With r2SCAN+rVV10 with HSE06 band edges, we obtain for the AlN (10-10) (P63mc)/BN (111)A (F-43m) interface, fit 4 a valence band offset (film relative to the substrate) of 0.285 eV and a conduction band offset (film relative to the substrate) of 0.138 eV.
With r2SCAN+rVV10 with HSE06 band edges, we obtain for the ZnF2 (100) (P42/mnm)/Y6WO12 (01-12) (R-3) interface a valence band offset (film relative to the substrate) of -1.37 eV and a conduction band offset (film relative to the substrate) of 0.364 eV.
Calculations on the Na2S (111) (Fm-3m)/Si (100) (Fd-3m) interface, fit 2 with r2SCAN+rVV10 with HSE06 band edges yield a valence band offset (film relative to the substrate) of -2.25 eV and a conduction band offset (film relative to the substrate) of 0.221 eV.
With r2SCAN+rVV10 with HSE06 band edges, we obtain for the CaPtF6 (01-12) (R-3)/BiNbO4 (010) (Pnna) interface a valence band offset (film relative to the substrate) of -3.39 eV and a conduction band offset (film relative to the substrate) of -2.88 eV.
Calculations on the MgO (100) (Fm-3m)/SiC2N4 (100) (Pn-3m) interface with r2SCAN+rVV10 with HSE06 band edges yield a valence band offset (film relative to the substrate) of -0.892 eV and a conduction band offset (film relative to the substrate) of 0.238 eV.
With r2SCAN+rVV10 with HSE06 band edges, we obtain for the SrF2 (110) (Fm-3m)/LaCuOSe (100) (P4/nmm) interface, fit 2 a valence band offset (film relative to the substrate) of -5.04 eV and a conduction band offset (film relative to the substrate) of 1.41 eV.
Calculations on the TiO2 (100) (P42/mnm)/Si3N4 (10-10) (P63/m) interface, fit 2 with r2SCAN+rVV10 with HSE06 band edges yield a valence band offset (film relative to the substrate) of -1.76 eV and a conduction band offset (film relative to the substrate) of -4.17 eV.
With r2SCAN+rVV10 with HSE06 band edges, we obtain for the Sc2S3 (001) (Fddd)/CdTe (110) (F-43m) interface a valence band offset (film relative to the substrate) of -0.734 eV and a conduction band offset (film relative to the substrate) of -0.0931 eV.
Calculations on P4/nmm SrHCl(001) on Pc Ag2ZnSiS4(010) with r2SCAN+rVV10 with HSE06 band edges yield a valence band offset (film relative to the substrate) of -0.126 eV and a conduction band offset (film relative to the substrate) of 1.93 eV.
With r2SCAN+rVV10 with HSE06 band edges, we obtain for the GdScO3 (100) (Pnma)/La2Si2O7 (011) (P21/c) interface (remark: 4f levels left out) a valence band offset (film relative to the substrate) of 1.33 eV and a conduction band offset (film relative to the substrate) of 0.664 eV.
Calculations on the LiF (100) (Fm-3m)/C (100) (Fd-3m) interface with r2SCAN+rVV10 with HSE06 band edges yield a valence band offset (film relative to the substrate) of -2.24 eV.
With r2SCAN+rVV10 with HSE06 band edges, we obtain for the Ge (110) (Fd-3m)/HfO2 (110) (Pca21) interface a valence band offset (film relative to the substrate) of 4.24 eV and a conduction band offset (film relative to the substrate) of -1.13 eV. When the interface of Ge with HfO2 is measured, the valence band offset is 3 eV (Ge's edge is the higher, MOCVD film, internal photoemission) and the conduction band offset is 2.2 eV (HfO2's edge is the higher, film, oxide grown by MBE, internal photoemission).
With r2SCAN+rVV10 with HSE06 band edges, we obtain for P4/nmm BiOBr(001) on Pnma Sb2S3(101), fit 2 a valence band offset (film relative to the substrate) of -1.27 eV and a conduction band offset (film relative to the substrate) of -0.259 eV.
With r2SCAN+rVV10 with HSE06 band edges, we obtain for the KCl (110) (Fm-3m)/GaP (110) (F-43m) interface a valence band offset (film relative to the substrate) of -2.64 eV and a conduction band offset (film relative to the substrate) of 1.74 eV.
Calculations on the PbSb2O6 (10-12) (P-31m)/SrTiO3 (100) (Pm-3m) interface with r2SCAN+rVV10 with HSE06 band edges yield a valence band offset (film relative to the substrate) of 0.240 eV and a conduction band offset (film relative to the substrate) of 0.119 eV.
Calculations on the CoSb3 (110) (Im-3)/RbLaSe2 (10-14) (R-3m) interface with r2SCAN+rVV10 with HSE06 band edges yield a valence band offset (film relative to the substrate) of 1.60 eV and a conduction band offset (film relative to the substrate) of -0.474 eV.